DFT results

[r²SCAN] monoclinic Hf₅C₄O [C2/m]: B_0 = 240 GPa
[r²SCAN] monoclinic lead magnesium uranium oxide (Pb₂MgUO₆) [P2₁/c]: B_0 = 85 GPa
[r2SCAN+rVV10] orthorhombic thallium lanthanum zinc selenide (TlLaZnSe₃) [Cmcm]: first-neighbor distance r(Zn–Se) = 2.43 Å, first-neighbor distance r(La–Se) = 2.99 Å, first-neighbor distance r(Tl–Se) = 3.35 Å
[r²SCAN] triclinic SnNiOS [P-1]: elastic stiffness C11 = 94.3 GPa, elastic stiffness C12 = 35.7 GPa, elastic stiffness C13 = 17.2 GPa, elastic stiffness C22 = 99.8 GPa, elastic stiffness C23 = 31.8 GPa, elastic stiffness C33 = 35.7 GPa
[HSE] CsRbCuF4 [Cmcm]: max abs(m) in Cu atomic spheres = 0.82 μB
[r²SCAN] tetragonal Mg-Au-Al compound Mg₄Au₅Al [P4/mmm]: volume per atom = 17.2 A^3/atom
[r2SCAN shifted to the HSE06 gap] monoclinic barium niobium nitride (Ba₂NbN₃) [C2/c]: refractive index at 589 nm nearly normal to the bc plane = 2.53, real part of the refractive index for E ∥ b at 589 nm = 2.60, RI at 589 nm (9° from the c axis) = 2.61
[r²SCAN] MgZrZnGa [Pmmm]: mean Bader effective charge Q_B of Mg = 1.50 e, mean Bader effective charge Q_B of Zr = 1.03 e, mean Bader effective charge Q_B of Zn = -1.13 e, mean Bader effective charge Q_B of Ga = -1.40 e
[r2SCAN shifted to the HSE06 gap] tetragonal beryllium oxide (BeO) [P4₂/mnm]: n(0) = 1.66, electronic contribution to the dielectric constant = 2.75, RI at 589 nm = 1.67, birefringence Δn at long wavelengths = 0.013, birefringence Δn at 589 nm = 0.013, Abbe's number = 110; vs lab value: BeO (P63mc): refractive index = 1.724 (at 589 nm), electronic permittivity = 2.95 (square of refractive index), size of the birefringence = 0.014 (single crystal)
[r2SCAN+rVV10] K2EuSiSe5 [P21/c]: per-atom electron population of the occupied Se(4p) states = 4.6, occupied Se 4p band center relative to the valence band maximum = -3.82 eV
[r²SCAN] monoclinic calcium copper germanide (Ca₃CuGe₃) [C2/m]: lightness (L*) = 72, CIE a* = -2, CIELAB b* (+ yellow, − blue) = -3, CIE 1976 a,b chroma = 4
[r²SCAN] orthorhombic Ba-Rh-Pt compound BaRhPt [Imma]: barium 5d density of states at the Fermi energy per eV per barium atom = 0.12, rhodium 4d density of states at the Fermi energy per eV per rhodium atom = 0.87, platinum 5d density of states at the Fermi energy per eV per platinum atom = 0.35
[r²SCAN] Cu10ZnAl6 [P-31m]: width of the hyperbolic frequency range = 0.00 eV, avg. Im ε_inter for λ from 800 to 2500 nm = 38
[r²SCAN] Sc(Se2O6)(SeO3) [Cc]: scandium 3d density of states at the Fermi energy per eV per scandium atom = 0.009, selenium 4p density of states at the Fermi energy per eV per selenium atom = 0.020, oxygen 2p density of states at the Fermi energy per eV per oxygen atom = 0.029
[HSE] monoclinic C₆H₁₄Bi₂I₈N₂O₄S₂ [P2₁]: theoretical smallest valence-to-conduction band separation at the same k-point = 3.15 eV, theoretical band gap with SOC = 2.08 eV, theoretical smallest direct gap including spin–orbit coupling (SOC) = 2.08 eV
[r²SCAN] cubic Ca-La-Cu compound CaLaCu₂ [Fm-3m]: per-atom electron population of the occupied La(5d) states = 2.9, occupied La 5d band center relative to the Fermi level = -1.78 eV, per-atom electron population of the occupied La(4f) states = 0.1, occupied La 4f band center relative to the Fermi level = -1.71 eV, per-atom electron population of the occupied Cu(3d) states = 9.8, occupied Cu 3d band center relative to the Fermi level = -2.98 eV